Computed values

Si(100)-(2×1):H (one H per dimer atom), reaction Si-H* + PCl3 → Si-PCl2* + HCl (ligand exchange on a hydrogen-ended surface), 1.18 nm² cell | r2SCAN+rVV10 | change in the slab's outward dipole per supercell on going from the initial surface to the saddle point -0.46 e Å | transition-state Hirshfeld charge of the reacting silicon atom 0.03 e | transition-state Hirshfeld charge of the reacting hydrogen atom -0.04 e | transition-state Hirshfeld charge of the reacting phosphorus atom 0.27 e | transition-state Hirshfeld charge of the reacting chlorine atom -0.22 e | outward dipole moment change Δμ per cell after the reaction step, relative to the surface before it, excluding any gas-phase product -0.18 e Å